Computed values

Compound, Space group, Method, Volume [Å³/atom]
Ba2BiNbO6, R-3, PBEsol, 15.5
CaScZn4, F-43m, LDA, 16.7